{"compound": "Ge-substituted α-Ga2O3 (R-3c, 1.56% Ge on the Ga site, 6.5×10²⁰ cm⁻³)", "system": "neutral dopants arranged periodically, fixed undoped r2SCAN cell, without spin-orbit interaction", "method": "r2SCAN", "remark": "not checked against measurements", "band velocity relative to the undoped band's (corrected for the array's band folding, at the Fermi surface)": 1, "spectral weight kept by the unfolded band (at the Fermi surface) [%]": 97, "share of the band on Ge (at the Fermi surface) [%]": 2.6, "share of the band on the replaced atom before doping (at the Fermi surface) [%]": 0.8}
{"compound": "GaAlAs2 (P-4m2) with a substitutional Te concentration of 6.8×10²⁰/cm³ (3.12% of As lattice sites)", "system": "ordered-alloy model without spin-orbit coupling, periodic arrangement of neutral dopant atoms, undoped bulk r2SCAN cell dimensions", "method": "HSE06 on r²SCAN geometries", "remark": "not checked against measurements", "band velocity relative to the undoped band's (corrected for the array's band folding, at the Fermi surface)": 1.01, "spectral weight kept by the unfolded band (at the Fermi surface) [%]": 98, "share of the band on Te (at the Fermi surface) [%]": 2.6, "share of the band on the replaced atom before doping (at the Fermi surface) [%]": 1.1}
{"compound": "GaAlAs2 (P-4m2) with Mg on 6.25% of the Al sites (6.8×10²⁰ cm⁻³)", "system": "ordered alloy, periodic array of neutral dopants, at the undoped r2SCAN lattice, no spin-orbit coupling", "method": "HSE06 on r²SCAN geometries", "remark": "not checked against measurements", "band velocity relative to the undoped band's (corrected for the array's band folding, at the Fermi surface)": 0.97, "spectral weight kept by the unfolded band (at the Fermi surface) [%]": 94, "share of the band on Mg (at the Fermi surface) [%]": 0.7, "share of the band on the replaced atom before doping (at the Fermi surface) [%]": 0.5}
{"compound": "W-doped Zn2SnO4 (P4122), 25% W_Sn, 3.1×10²¹ cm⁻³", "system": "neutral dopants arranged periodically, fixed undoped r2SCAN cell, without spin-orbit interaction", "method": "HSE06 on r²SCAN geometries", "remark": "not checked against measurements", "band velocity relative to the undoped band's (corrected for the array's band folding, conduction band, at the level that one electron per dopant would reach)": 0.93, "spectral weight kept by the unfolded band (conduction band, at the level that one electron per dopant would reach) [%]": 79, "share of the band on W (conduction band, at the level that one electron per dopant would reach) [%]": 9.0, "share of the band on the replaced atom before doping (conduction band, at the level that one electron per dopant would reach) [%]": 6.1}
{"compound": "GaAs (F-43m) with Hg replacing 3.12% of the Ga atoms (6.9×10²⁰ cm⁻³)", "system": "neutral dopants arranged periodically, fixed undoped r2SCAN cell, without spin-orbit interaction", "method": "LAK on r²SCAN geometries", "remark": "not checked against measurements", "band velocity relative to the undoped band's (corrected for the array's band folding, at the Fermi surface)": 0.98, "spectral weight kept by the unfolded band (at the Fermi surface) [%]": 74, "share of the band on Hg (at the Fermi surface) [%]": 7.1, "share of the band on the replaced atom before doping (at the Fermi surface) [%]": 0.9}
{"compound": "InAs (F-43m) with Sn replacing 1.56% of the As atoms (2.8×10²⁰ cm⁻³)", "system": "periodically repeated neutral impurity, at the pure host's r2SCAN+rVV10 lattice constants, SOC not included", "method": "r2SCAN", "remark": "not checked against measurements; its carriers are neither clearly free nor bound", "band velocity relative to the undoped band's (corrected for the array's band folding, valence band, at the level that one hole per dopant would reach)": 0.85, "spectral weight kept by the unfolded band (valence band, at the level that one hole per dopant would reach) [%]": 60, "share of the band on Sn (valence band, at the level that one hole per dopant would reach) [%]": 14, "share of the band on the replaced atom before doping (valence band, at the level that one hole per dopant would reach) [%]": 1.2}
{"compound": "heavily Ge-doped γ-InSe (R3m), [Ge] = 5.3×10²⁰ cm⁻³ (3.12% of In sites)", "system": "bulk, neutral dopants in a periodic supercell, site with 3 Se and 1 In neighbors above the layer midplane (along z), pristine r2SCAN+rVV10 lattice constants, 3m site symmetry, SOC neglected", "method": "r²SCAN on r²SCAN+rVV10 geometries", "remark": "not checked against measurements; another form is close in energy, and other methods may prefer it; its carriers are neither clearly free nor bound", "band velocity relative to the undoped band's (corrected for the array's band folding, conduction band, at the level that one electron per dopant would reach)": 0.94, "spectral weight kept by the unfolded band (conduction band, at the level that one electron per dopant would reach) [%]": 94, "share of the band on Ge (conduction band, at the level that one electron per dopant would reach) [%]": 2.5, "share of the band on the replaced atom before doping (conduction band, at the level that one electron per dopant would reach) [%]": 1.3}
{"compound": "InN (P63mc) with O on 1.39% of the N sites (4.5×10²⁰ cm⁻³)", "system": "periodic array of neutral dopants, at the undoped r2SCAN lattice, no spin-orbit coupling", "method": "TASK on r²SCAN geometries", "remark": "not checked against measurements", "band velocity relative to the undoped band's (corrected for the array's band folding, at the Fermi surface)": 0.99, "spectral weight kept by the unfolded band (at the Fermi surface) [%]": 98, "share of the band on O (at the Fermi surface) [%]": 0.8, "share of the band on the replaced atom before doping (at the Fermi surface) [%]": 0.9}
{"compound": "GaAlAs2 (P-4m2) with a substitutional Zn concentration of 6.8×10²⁰/cm³ (6.25% of Ga lattice sites)", "system": "ordered-alloy model without spin-orbit coupling, periodic arrangement of neutral dopant atoms, undoped bulk r2SCAN cell dimensions", "method": "r2SCAN", "remark": "not checked against measurements", "band velocity relative to the undoped band's (corrected for the array's band folding, at the Fermi surface)": 0.98, "spectral weight kept by the unfolded band (at the Fermi surface) [%]": 95, "share of the band on Zn (at the Fermi surface) [%]": 2.5, "share of the band on the replaced atom before doping (at the Fermi surface) [%]": 0.9}
{"compound": "4H-SiC (P63mc) with O on 2.78% of the C sites (1.3×10²¹ cm⁻³)", "system": "periodic array of neutral dopants, site beside 4 Si (quasi-cubic), at the undoped r2SCAN lattice, site symmetry m, no spin-orbit coupling", "method": "TASK on r²SCAN geometries", "remark": "not checked against measurements; another form is close in energy, and other methods may prefer it", "band velocity relative to the undoped band's (corrected for the array's band folding, conduction band, at the level that one electron per dopant would reach)": 0.87, "spectral weight kept by the unfolded band (conduction band, at the level that one electron per dopant would reach) [%]": 74, "share of the band on O (conduction band, at the level that one electron per dopant would reach) [%]": 1.3, "share of the band on the replaced atom before doping (conduction band, at the level that one electron per dopant would reach) [%]": 1.4}
{"compound": "F-doped Zn2SnO4 (P4122), 3.12% F_O, 1.5×10²¹ cm⁻³", "system": "neutral charge state, periodic dopant images, 3 Zn and 1 Sn nearest neighbours, cell held at the pristine r2SCAN lattice, site symmetry 1, SOC neglected", "method": "TASK on r²SCAN geometries", "remark": "not checked against measurements; another form is close in energy, and other methods may prefer it", "band velocity relative to the undoped band's (corrected for the array's band folding, at the Fermi surface)": 0.99, "spectral weight kept by the unfolded band (at the Fermi surface) [%]": 97, "share of the band on F (at the Fermi surface) [%]": 1.2, "share of the band on the replaced atom before doping (at the Fermi surface) [%]": 1.6}
{"compound": "Si3Ge (P-4m2) with a substitutional Zn concentration of 7.5×10²⁰/cm³ (2.08% of Si lattice sites)", "system": "chemically ordered alloy, supercell of neutral dopants, mm2 dopant site with 2 Si and 2 Ge nearest neighbors, lattice constants from undoped r2SCAN, SOC not included", "method": "r2SCAN", "remark": "not checked against measurements; another form is close in energy, and other methods may prefer it; the mass is rough, as the band is strongly mixed", "band velocity relative to the undoped band's (corrected for the array's band folding, at the Fermi surface)": 0.89}
{"compound": "GaN (P63mc) with Hf on 2.78% of the Ga sites (1.2×10²¹ cm⁻³)", "system": "periodic array of neutral dopants, at the undoped r2SCAN lattice, no spin-orbit coupling", "method": "LAK on r²SCAN geometries", "remark": "not checked against measurements", "band velocity relative to the undoped band's (corrected for the array's band folding, at the Fermi surface)": 0.99, "spectral weight kept by the unfolded band (at the Fermi surface) [%]": 97, "share of the band on Hf (at the Fermi surface) [%]": 1.5, "share of the band on the replaced atom before doping (at the Fermi surface) [%]": 1.0}
{"compound": "CdTe (F-43m) with As replacing 3.12% of the Te atoms (4.5×10²⁰ cm⁻³)", "system": "periodically repeated neutral impurity, at the pure host's r2SCAN+rVV10 lattice constants, SOC not included", "method": "LAK on r²SCAN geometries", "remark": "not checked against measurements", "band velocity relative to the undoped band's (corrected for the array's band folding, at the Fermi surface)": 0.98, "spectral weight kept by the unfolded band (at the Fermi surface) [%]": 87, "share of the band on As (at the Fermi surface) [%]": 7.4, "share of the band on the replaced atom before doping (at the Fermi surface) [%]": 2.6}
{"compound": "InSb (F-43m) with Bi replacing 1.56% of the Sb atoms (2.3×10²⁰ cm⁻³)", "system": "periodically repeated neutral impurity, at the pure host's r2SCAN+rVV10 lattice constants, SOC not included", "method": "LAK on r²SCAN geometries", "remark": "not checked against measurements", "band velocity relative to the undoped band's (corrected for the array's band folding, conduction band, at the level that one electron per dopant would reach)": 1, "spectral weight kept by the unfolded band (conduction band, at the level that one electron per dopant would reach) [%]": 100, "share of the band on Bi (conduction band, at the level that one electron per dopant would reach) [%]": 0.9, "share of the band on the replaced atom before doping (conduction band, at the level that one electron per dopant would reach) [%]": 0.8}
{"compound": "ZnTe (F-43m) with Al replacing 1.56% of the Zn atoms (2.8×10²⁰ cm⁻³)", "system": "periodically repeated neutral impurity, at the pure host's r2SCAN+rVV10 lattice constants, SOC not included", "method": "r2SCAN", "remark": "not checked against measurements", "band velocity relative to the undoped band's (corrected for the array's band folding, at the Fermi surface)": 0.99, "spectral weight kept by the unfolded band (at the Fermi surface) [%]": 97, "share of the band on Al (at the Fermi surface) [%]": 3.3, "share of the band on the replaced atom before doping (at the Fermi surface) [%]": 0.8}
{"compound": "InAlP2 (P-4m2) with Se on 6.25% of the P sites (1.4×10²¹ cm⁻³)", "system": "ordered alloy, periodic array of neutral dopants, at the undoped r2SCAN lattice, no spin-orbit coupling", "method": "HSE06 on r²SCAN geometries", "remark": "not checked against measurements", "band velocity relative to the undoped band's (corrected for the array's band folding, at the Fermi surface)": 1.05, "spectral weight kept by the unfolded band (at the Fermi surface) [%]": 92, "share of the band on Se (at the Fermi surface) [%]": 3.7, "share of the band on the replaced atom before doping (at the Fermi surface) [%]": 2.2}